At the DFT-PBE level, the (100) facet of MgTaNbO₆ (P4₂nm) (4.8 Å thin film) shows a surface energy γ of 0.8 J m⁻².

At the rigid-ion Morse (force field) level, the (11-20) surface of MgZnO2 (P3m1) (8.2 Å film) shows a surface energy γ of 1.3 J m⁻².

According to DFT-PBE, the (010) surface of HfTaNbC3 (Imm2) (9.0 Å film) (remark: doubtful: it includes the strain energy of another functional's geometry) has a surface energy γ of 1.6 J m⁻².

At the MACE-MPA-0 (machine-learned potential) level, the (010) surface of HfZrO4 (Cmmm) (6.9 Å film) shows a surface energy γ of 0.6 J m⁻².